Cu₃O₁₉Ta₇ in P6₃/m
functional: r²SCAN+U
ν (strongest IR line): 482 cm-1
integrated intensity of the strongest infrared band: 9739 km/mol per formula unit
volume-normalised total infrared band strength: 138.09 km/mol per Å³
IR intensity ratio I_max/ΣI: 21 %

copper(II) chloride in Pbam
functional: r²SCAN+rVV10
ν (strongest IR line): 281 cm-1
integrated intensity of the strongest infrared band: 173 km/mol per formula unit
volume-normalised total infrared band strength: 4.05 km/mol per Å³
IR intensity ratio I_max/ΣI: 66 %
highest Γ-point phonon frequency without LO–TO splitting: 326 cm-1

ZnNi4O5 in I4/m
functional: r²SCAN+U
ν (strongest IR line): 367 cm-1
integrated intensity of the strongest infrared band: 3398 km/mol per formula unit
volume-normalised total infrared band strength: 61.48 km/mol per Å³
IR intensity ratio I_max/ΣI: 60 %
highest Γ-point phonon frequency without LO–TO splitting: 485 cm-1

InAl2BiSb2 in Imm2
functional: r²SCAN+rVV10
remark: with a line 88% as strong at 302 cm⁻¹
ν (strongest IR line): 293 cm-1

Mn₃O₄Zn in I4̄2m
functional: r²SCAN+U
ν (strongest IR line): 389 cm-1
integrated intensity of the strongest infrared band: 2737 km/mol per formula unit
volume-normalised total infrared band strength: 39.54 km/mol per Å³
IR intensity ratio I_max/ΣI: 67 %
highest Γ-point phonon frequency without LO–TO splitting: 520 cm-1

Cu₃Ga₂O₆V in C2/m
functional: r²SCAN+U
remark: with a line 94% as strong at 431 cm⁻¹
ν (strongest IR line): 624 cm-1